formula	case	method	remark	hole capture barrier E_b (classical, CCD, initial charge state q = -2) [eV]
hexagonal gallium nitride	lithium atom occupying a gallium lattice site neighboring a scandium atom occupying a gallium lattice site, spin magnetic moments of 1 and 0 μB in charge states -1 and -2, respectively	HISS	from an extrapolated curve; such barriers missed their lab check, and real ones can be far lower	0.23